GGA-PBEsol predicts that GaMg2Ag2Y2 (Cm) has a bulk modulus of 68 GPa.
MS0 gives a neutral Sb vacancy (site 5 of 6) in InAl5Sb6 (Pm) (24-atom cell) (remark: doubtful) a net spin moment of the cell of 0.332 μB and a largest spin moment on one atom of 0.030 μB.
DFT-LDA gives Sr2NH (strontium nitride hydride) (Fd-3m) a bulk modulus of 52 GPa.
HSE12s gives the (110) surface of RhCoZnAl (F-43m) (4.1 Å film) a density of states within about 0.2 eV of the Fermi level of 0.408 states/eV per atom, a spin polarisation near the Fermi level of 7.49 % and a largest spin moment on one atom of 1.982 μB.
HSE predicts that stannite HgCu2GeS4 (remark: doubtful: it includes the strain energy of another functional's geometry) has a formation energy of -0.41 eV/atom.
DFT-LDA gives the (100) surface of ZnSeF (C2) (17.0 Å film) a calculated band gap of 1.15 eV.
MS-B86bl gives the (101) BiMgBaH surface (P4/nmm) (thickness t = 8.4 Å) an ionization potential of 4.14 eV.
r²SCAN predicts that Zn substituting for Ga in Rh7Ga (Fm-3m) (1 in 4) has a density of states within about 0.4 eV of the Fermi level of 0.987 states/eV per atom.
GGA-PBEsol predicts that a (101) slab of Ag4RuY5 (ca. 10 Å thick, in the ordered crystal's own setting) has a work function of 3.48 eV.
r²SCAN predicts that a (0001) slab of Sn4AuPt2 (~9 Å thick, indexed on the ordered crystal's axes, outermost Sn replaced by Al) (remark: doubtful) has a density of states within about 0.2 eV of the Fermi level of 0.478 states/eV per atom.
rVV10 gives InSb3S6 (P21/m) a formation energy of -0.39 eV/atom.
GGA-PBEsol predicts that the (11-20) Ni2LaBaAs2 surface (P-3m1) (thickness t = 8.2 Å) has a surface energy of 1.16 J/m2.
GGA-PBEsol gives a neutral Pb-on-Ba antisite (Pb_{Ba}) in PbBa2B6O12 (R-3) (relative to the pure elements, supercell of 42 atoms) a formation energy of 4.55 eV.
r2SCAN+SOC gives the (110) In3AuTi4 surface (P4/mmm) (thickness t = 10.4 Å) (remark: doubtful: it includes the strain energy of another functional's geometry) a surface energy of 1.40 J/m2.
GGA-PBEsol gives the (110) Ir5TiSc4 surface (P4/mmm) (thickness t = 4.4 Å) a surface energy of 1.93 J/m2.
r2SCAN+rVV10 predicts that Ba-site Bi (Bi_{Ba}) (8-fold site) in beta-barium orthotitanate (1 in every 8 substituted) (remark: doubtful: it includes the strain energy of another functional's geometry) has a substitution energy of 6.05 eV.
GGA-PBEsol predicts that neutral O at an interstitial site (O_{i}) in PdCoSb2 (P-3m1) (supercell size: 36 atoms) has a largest shift of a host atom of 0.666 Å.
HSE predicts that a neutral Pd-on-Rh antisite (Pd_{Rh}) (site 2 of 3) in PdRh5Y6 (Cmmm) (supercell size: 36 atoms) has a density of states within about 0.4 eV of the Fermi level of 0.410 states/eV per atom.
HSE gives a neutral Ti vacancy in Hf2Ti2VN5 (R-3m) (40-atom cell) a density of states within about 0.4 eV of the Fermi level of 0.282 states/eV per atom.
vdW-DF-cx gives a neutral Fe vacancy in ZrTi3Fe4 (P4/mmm) (32-atom cell) a density of states within about 0.4 eV of the Fermi level of 0.522 states/eV per atom.
GGA-PBEsol predicts that the (100) Ni5Pd4 surface (I4/mmm) (thickness t = 7.8 Å) has a magnetic moment of 0.56 μB/atom.
GGA-PBEsol gives C-site Si (Si_{C}) in Ta2CN (P-6m2) (1 in every 8 substituted) a density of states within about 0.4 eV of the Fermi level of 0.552 states/eV per atom.
PBEsol+DMFT predicts that AlCu3Nb2 (P63/mmc) has a largest lasting moment of a d shell in the paramagnet of 0.421 μB, a largest instantaneous moment of a d shell of 1.806 μB and a mass enhancement of the quasiparticles of 1.219.
r²SCAN gives a neutral Sn vacancy (V_{Sn}) in Sn3PbBa4O12 (Im-3m) (supercell size: 40 atoms) a mean outward shift of the defect site's first shell of neighbours of 0.120 Å and a largest shift of a host atom of 0.149 Å.
HSE gives MnPbZn2O6 (R3) a calculated band gap of 2.46 eV.
r2SCAN+SOC predicts that the (110) surface of TaN (I41md) (9.2 Å film) (remark: doubtful: it includes the strain energy of another functional's geometry) has a surface energy of 3.18 J/m2.
r2SCAN+rVV10 gives a neutral Pt vacancy in Fr2PtTe2 (Immm) (35-atom cell, from the pure elements) a formation energy of 2.06 eV.
HSE gives the (100) CoZrHfSi2 surface (I-4m2) (thickness t = 7.6 Å) a density of states within about 0.2 eV of the Fermi level of 0.393 states/eV per atom, a spin polarisation near the Fermi level of 32.22 % and a largest spin moment on one atom of 1.796 μB.
PET-OMAD-S+D3(BJ) (machine-learned potential) predicts that the (100) ordered HgSe0.5Te0.5 surface (Pmn21) (thickness t = 6.7 Å) has a surface energy of 0.41 J/m2.
r2SCAN+SOC predicts that YAuIn (P31m) has a density of states within about 0.4 eV of the Fermi level of 0.386 states/eV per atom.
TASK predicts that a sheet of Ge2Bi2Se5 has an ionization potential of 5.52 eV.
HSE gives CsCN5O2 (Cc) a mean distance from Cs to its 8 nearest neighbours of 3.300 Å.